Calculated properties

CaYPd5Ge2 (space group P4/mmm), As atom occupying a Ge lattice site, 1 out of 8 by DFT-HSE06 -> substitution energy -0.40 eV